Calculated properties

| formula | system | method | remark | net number of unpaired electrons at 1.6 Å |
|---|---|---|---|---|
| isolated Be⁰–Mo⁰ atom pair | different orbitals for different spins, lowest state found | scalar-relativistic ωB97M-V | unlike r2SCAN's | 2 |